Simulation summary

We ran PBEsol on B diffusion along the coincidence interface of Mo(110) with Si-terminated 3C-SiC(111) (matched at 6:5 surface cells, rotated by 19.5°, SiC strained by 2.3% and 0.2%) (remark: the same calculation in r2SCAN missed its lab check; an idealized interface; some host atoms leave their sites in the lowest form) and found that its energy of the interstitial B above the most stable state of B there is 0.00 eV.